ligand-elimination step Rh(CH2CHCH2)* + O* → Rh* + CH2CH(CH2)O* on Rh(211) by harmonic transition-state theory on r²SCAN+rVV10//rev-vdW-DF2 (remark: the same calculation in rev-vdW-DF2 missed its lab check on barriers; the slab's lower magnetic state isn't used) → log10 of the site-normalized forward rate constant in s⁻¹ at unit coverages, 200 °C -9.4, log10 of the site-normalized forward rate constant in s⁻¹ at unit coverages, 300 °C -5.6, log10 of the site-normalized forward rate constant in s⁻¹ at unit coverages, 400 °C -3.0, log10 of the reverse reaction rate per site in s⁻¹ at unit coverages and 300 °C 7.4
elementary step Al(N(CH3)2)(Cp)* → Al(Cp)* + N(CH3)2* on the Al/Ir termination of IrAl(110) by harmonic transition-state theory on r²SCAN+rVV10//rev-vdW-DF2 (remark: the same calculation in rev-vdW-DF2 missed its lab check on barriers; the barrier may be far too high, as the path may not begin at the reactant's lowest pose) → base-10 logarithm of the forward reaction rate constant in s⁻¹ at 200 °C -1.8, base-10 logarithm of the forward reaction rate constant in s⁻¹ at 300 °C 0.9, base-10 logarithm of the forward reaction rate constant in s⁻¹ at 400 °C 2.8, log10 of the reverse reaction rate per site in s⁻¹ at unit coverages and 300 °C 5.3
surface reaction between Zn(C2H5)2* and MoF5* giving Zn(C2H5)2F* and MoF4* on molybdenum (110) by harmonic transition-state theory on optB88-vdW//rev-vdW-DF2 (remark: the same calculation in rev-vdW-DF2 missed its lab check on barriers; no saddle, as the path falls straight to the products) → log10 of the site-normalized forward rate constant in s⁻¹ at unit coverages, 200 °C 13.0, log10 of the site-normalized forward rate constant in s⁻¹ at unit coverages, 300 °C 12.9, log10 of the site-normalized forward rate constant in s⁻¹ at unit coverages, 400 °C 12.8
the reaction Al(CH2CHCH2)I* → Al(CH2CHCH2)* + I* on Al/Ni-terminated NiAl(110) by harmonic transition-state theory on RPBE//rev-vdW-DF2 (remark: only an estimate, as no saddle converged) → base-10 logarithm of the forward reaction rate constant in s⁻¹ at 200 °C 12.2, base-10 logarithm of the forward reaction rate constant in s⁻¹ at 300 °C 12.3, base-10 logarithm of the forward reaction rate constant in s⁻¹ at 400 °C 12.4, log10 of the reverse reaction rate per site in s⁻¹ at unit coverages and 300 °C 11.4
reaction Co(Me-amd)2* → Co(CH3NC(CH3)NCH2)(Me-amd)* + H* on Co/Si-terminated CoSi(100), Me-amd: N,N'-dimethylacetamidinate by harmonic transition-state theory on optB88-vdW//rev-vdW-DF2 (remark: the same calculation in rev-vdW-DF2 missed its lab check on barriers; the barrier may be too low, as DFT didn't follow the whole path) → base-10 logarithm of the forward reaction rate constant in s⁻¹ at 200 °C 4.8, base-10 logarithm of the forward reaction rate constant in s⁻¹ at 300 °C 6.2, base-10 logarithm of the forward reaction rate constant in s⁻¹ at 400 °C 7.2, log10 of the reverse reaction rate per site in s⁻¹ at unit coverages and 300 °C 8.1, log10 of the reaction probability per gas-surface collision at 300 °C 0.0
reaction Ir(acac)* → Ir* + acac* on Ir(211), acac: acetylacetonate by harmonic transition-state theory on optB88-vdW//rev-vdW-DF2 (remark: the same calculation in rev-vdW-DF2 missed its lab check on barriers; the saddle is mainly another motion than the bond's breaking) → base-10 logarithm of the forward reaction rate constant in s⁻¹ at 200 °C 7.0, base-10 logarithm of the forward reaction rate constant in s⁻¹ at 300 °C 8.0, base-10 logarithm of the forward reaction rate constant in s⁻¹ at 400 °C 8.8, log10 of the reverse reaction rate per site in s⁻¹ at unit coverages and 300 °C 6.6
SiHCl2(ads) → SiCl2(ads) + H(ads) on Ti5Si3(0001) with mixed Si/Ti termination by harmonic transition-state theory on RPBE//rev-vdW-DF2 (remark: the program warned about an electronic state) → base-10 logarithm of the forward reaction rate constant in s⁻¹ at 200 °C 9.0, base-10 logarithm of the forward reaction rate constant in s⁻¹ at 300 °C 9.7, base-10 logarithm of the forward reaction rate constant in s⁻¹ at 400 °C 10.2
the reaction Mo(CH3C(CH2)(CH3)N)((CH3)3CN)(N(CH3)2)2* → Mo((CH3)3CN)(N(CH3)2)2* + CH3C(CH2)(CH3)N* on Si-terminated tetragonal MoSi2(112) by harmonic transition-state theory on r²SCAN+rVV10//rev-vdW-DF2 (remark: the same calculation in rev-vdW-DF2 missed its lab check on barriers; the barrier may be far too high, as the path may not begin at the reactant's lowest pose) → base-10 logarithm of the forward reaction rate constant in s⁻¹ at 200 °C -4.0, base-10 logarithm of the forward reaction rate constant in s⁻¹ at 300 °C -1.2, base-10 logarithm of the forward reaction rate constant in s⁻¹ at 400 °C 0.8